First-principles data

compound & symmetry & theory & bulk modulus [GPa] \\
\hline
MoRhP & Pnma & r2SCAN+rVV10 & 262 \\
NaInGe$_{2}$O$_{6}$ pyroxene & - & r2SCAN & 86 \\